{"compound": "O on C's site near the interface of SiO2 on the polar faces of 4H-SiC", "system": "0.5 Å into the 4H-SiC from interface 1, the Si face, (0001), of 4H-SiC against SiO2, at a site bonded to 4 Si", "method": "HISS", "remark": "one site in one model; shallow levels aren't counted; its depth differs with its charge", "stable charge state q at E_F = E_V (4H-SiC) [e]": 2, "q at E_F = E_CBM (4H-SiC) [e]": 0.00}